Calculated properties

PBEsol run on HfSnSi2O8 in Pm, +3% biaxial strain in the (001) plane, other dimensions held finished: average distance from each atom to its closest neighbor = 1.887 Å, minimum first-shell coordination distance d_min of Si = 1.776 Å, maximum distance from Si to its first-shell neighbors = 1.965 Å
HSEsol run on vanadium niobium selenide VNbSe₄ in P2₁/c, spins alternating (001) planes finished: net magnetic moment μ = 0.01 μ_B/atom